Within detailed balance with unit sticking on optB88-vdW//rev-vdW-DF2, AlBr2Cl on Al-terminated ZrAl3(110) with the ZrAl₃-type (D0₂₃) structure (remark: the same calculation in rev-vdW-DF2 missed its lab check on binding energies) is found to have a log10 of the thermal desorption rate constant k_des in s⁻¹ at 200 °C of -6.5, a log10 of the thermal desorption rate constant k_des in s⁻¹ at 300 °C of -2.4 and a log10 of the thermal desorption rate constant k_des in s⁻¹ at 400 °C of 0.4.
Within detailed balance with unit sticking on r²SCAN+rVV10//rev-vdW-DF2, CH3N(CH3)CH2C(CH3)O on the Al-terminated (10-11) surface of Ni2Al3 (remark: the same calculation in rev-vdW-DF2 missed its lab check on binding energies) is found to have a log10 of the thermal desorption rate constant k_des in s⁻¹ at 200 °C of -14.4, a log10 of the thermal desorption rate constant k_des in s⁻¹ at 300 °C of -8.3 and a log10 of the thermal desorption rate constant k_des in s⁻¹ at 400 °C of -4.1.
CH3CCH on the Al-terminated (100) surface of NiAl was studied in detailed balance with unit sticking on RPBE//rev-vdW-DF2 (remark: the same calculation in rev-vdW-DF2 missed its lab check on binding energies), where its log10 of the thermal desorption rate constant k_des in s⁻¹ at 200 °C equals -4.8, its log10 of the thermal desorption rate constant k_des in s⁻¹ at 300 °C equals -0.9 and its log10 of the thermal desorption rate constant k_des in s⁻¹ at 400 °C equals 1.8.
Within detailed balance with unit sticking on optB88-vdW//rev-vdW-DF2, Zr(N(CH3)2)3Cp adsorbed on Si-terminated ZrSi2(021) (axes c < a < b) (remark: the same calculation in rev-vdW-DF2 missed its lab check on binding energies) is found to have a log10 of the thermal desorption rate constant k_des in s⁻¹ at 200 °C of 5.7, a log10 of the thermal desorption rate constant k_des in s⁻¹ at 300 °C of 8.3 and a log10 of the thermal desorption rate constant k_des in s⁻¹ at 400 °C of 10.1.
Al(C2H5)2Cp adsorbed on Al/Cu-terminated θ-CuAl2(101) was studied in detailed balance with unit sticking on rev-vdW-DF2 (remark: this method missed its lab check on binding energies), where its log10 of the thermal desorption rate constant k_des in s⁻¹ at 200 °C equals 3.9, its log10 of the thermal desorption rate constant k_des in s⁻¹ at 300 °C equals 6.3 and its log10 of the thermal desorption rate constant k_des in s⁻¹ at 400 °C equals 8.0.
Within detailed balance with unit sticking on r²SCAN+rVV10//rev-vdW-DF2, the PtI2 adsorbate on Pt(111) (remark: the same calculation in rev-vdW-DF2 missed its lab check on binding energies) is found to have a log10 of the thermal desorption rate constant k_des in s⁻¹ at 200 °C of -34.7, a log10 of the thermal desorption rate constant k_des in s⁻¹ at 300 °C of -25.7 and a log10 of the thermal desorption rate constant k_des in s⁻¹ at 400 °C of -19.3.
Within detailed balance with unit sticking on rev-vdW-DF2, CH3OH adsorbed on Si/Ti-terminated C54-TiSi2(131) (axes a < b < c) (remark: this method missed its lab check on binding energies) is found to have a log10 of the thermal desorption rate constant k_des in s⁻¹ at 200 °C of 2.7, a log10 of the thermal desorption rate constant k_des in s⁻¹ at 300 °C of 5.0 and a log10 of the thermal desorption rate constant k_des in s⁻¹ at 400 °C of 6.5.
Mo(CH2CHCH2)Cp(CO)2 adsorbed on Mo(111) was studied in detailed balance with unit sticking on optB88-vdW//rev-vdW-DF2 (remark: the same calculation in rev-vdW-DF2 missed its lab check on binding energies; some starts fell apart, so it may be short-lived), where its log10 of the thermal desorption rate constant k_des in s⁻¹ at 200 °C equals -29.6, its log10 of the thermal desorption rate constant k_des in s⁻¹ at 300 °C equals -20.8 and its log10 of the thermal desorption rate constant k_des in s⁻¹ at 400 °C equals -14.7.
Within detailed balance with unit sticking on optB88-vdW//rev-vdW-DF2, adsorbed Al(N(CH3)2)2F on the Al–Ru-terminated (110) surface of RuAl (remark: the same calculation in rev-vdW-DF2 missed its lab check on binding energies) is found to have a log10 of the thermal desorption rate constant k_des in s⁻¹ at 200 °C of -10.5, a log10 of the thermal desorption rate constant k_des in s⁻¹ at 300 °C of -5.3 and a log10 of the thermal desorption rate constant k_des in s⁻¹ at 400 °C of -1.6.
the CH2CCHCHCHCCH adsorbate on Rh(100) was studied in detailed balance with unit sticking on optB88-vdW//rev-vdW-DF2 (remark: the same calculation in rev-vdW-DF2 missed its lab check on binding energies), where its log10 of the thermal desorption rate constant k_des in s⁻¹ at 200 °C equals -44.7, its log10 of the thermal desorption rate constant k_des in s⁻¹ at 300 °C equals -33.1 and its log10 of the thermal desorption rate constant k_des in s⁻¹ at 400 °C equals -25.0.
Hf(N(CH3)2)4 adsorbed on Si-terminated HfSi(210) (axes b < c < a) was studied in detailed balance with unit sticking on optB88-vdW//rev-vdW-DF2 (remark: the same calculation in rev-vdW-DF2 missed its lab check on binding energies), where its log10 of the thermal desorption rate constant k_des in s⁻¹ at 200 °C equals -6.0, its log10 of the thermal desorption rate constant k_des in s⁻¹ at 300 °C equals -0.8 and its log10 of the thermal desorption rate constant k_des in s⁻¹ at 400 °C equals 2.8.
Within detailed balance with unit sticking on r²SCAN+rVV10//rev-vdW-DF2, the SiH2(CH3)2 adsorbate on W(110) (remark: the same calculation in rev-vdW-DF2 missed its lab check on binding energies) is found to have a log10 of the thermal desorption rate constant k_des in s⁻¹ at 200 °C of -12.1, a log10 of the thermal desorption rate constant k_des in s⁻¹ at 300 °C of -7.0 and a log10 of the thermal desorption rate constant k_des in s⁻¹ at 400 °C of -3.5.
Within detailed balance with unit sticking on rev-vdW-DF2, Ti(CH3)Cl3 adsorbed on the Si/Ti-terminated Ti5Si3(0001) surface (remark: this method missed its lab check on binding energies; the program warned about an electronic state; some starts fell apart, so it may be short-lived) is found to have a log10 of the thermal desorption rate constant k_des in s⁻¹ at 200 °C of -11.3, a log10 of the thermal desorption rate constant k_des in s⁻¹ at 300 °C of -6.2 and a log10 of the thermal desorption rate constant k_des in s⁻¹ at 400 °C of -2.6.
Ni(PF3)4 on Ni-terminated δ-Ni2Si(100), axes b < a < c was studied in detailed balance with unit sticking on optB88-vdW//rev-vdW-DF2 (remark: the same calculation in rev-vdW-DF2 missed its lab check on binding energies; some starts fell apart, so it may be short-lived), where its log10 of the thermal desorption rate constant k_des in s⁻¹ at 200 °C equals 9.4, its log10 of the thermal desorption rate constant k_des in s⁻¹ at 300 °C equals 10.7 and its log10 of the thermal desorption rate constant k_des in s⁻¹ at 400 °C equals 11.6.
CH3CHNCH3 adsorbed on the Co/Si-terminated CoSi2(110) surface was studied in detailed balance with unit sticking on rev-vdW-DF2 (remark: this method missed its lab check on binding energies), where its log10 of the thermal desorption rate constant k_des in s⁻¹ at 200 °C equals 1.1, its log10 of the thermal desorption rate constant k_des in s⁻¹ at 300 °C equals 4.0 and its log10 of the thermal desorption rate constant k_des in s⁻¹ at 400 °C equals 6.0.
Within detailed balance with unit sticking on rev-vdW-DF2, the C2H2 adsorbate on Ir(100) (remark: this method missed its lab check on binding energies) is found to have a log10 of the thermal desorption rate constant k_des in s⁻¹ at 200 °C of -21.8, a log10 of the thermal desorption rate constant k_des in s⁻¹ at 300 °C of -15.0 and a log10 of the thermal desorption rate constant k_des in s⁻¹ at 400 °C of -10.3.
Within detailed balance with unit sticking on optB88-vdW//rev-vdW-DF2, CH3N(CH3)CH2CHCH2 adsorbed on the (010) surface of NiSi with mixed Ni/Si termination (lattice parameters b < a < c) (remark: the same calculation in rev-vdW-DF2 missed its lab check on binding energies) is found to have a log10 of the thermal desorption rate constant k_des in s⁻¹ at 200 °C of -9.3, a log10 of the thermal desorption rate constant k_des in s⁻¹ at 300 °C of -4.2 and a log10 of the thermal desorption rate constant k_des in s⁻¹ at 400 °C of -0.6.
Within detailed balance with unit sticking on RPBE//rev-vdW-DF2, HN(CH3)2* on ScSi(010) (Sc/Si termination, cell with c < a < b) (remark: the same calculation in rev-vdW-DF2 missed its lab check on binding energies) is found to have a log10 of the thermal desorption rate constant k_des in s⁻¹ at 200 °C of 11.6, a log10 of the thermal desorption rate constant k_des in s⁻¹ at 300 °C of 12.4 and a log10 of the thermal desorption rate constant k_des in s⁻¹ at 400 °C of 12.9.
C2H6 adsorbed on Al/Cu-terminated η2-CuAl(001) (axes b < c < a) was studied in detailed balance with unit sticking on optB88-vdW//rev-vdW-DF2 (remark: the same calculation in rev-vdW-DF2 missed its lab check on binding energies), where its log10 of the thermal desorption rate constant k_des in s⁻¹ at 200 °C equals 11.2, its log10 of the thermal desorption rate constant k_des in s⁻¹ at 300 °C equals 11.5 and its log10 of the thermal desorption rate constant k_des in s⁻¹ at 400 °C equals 11.7.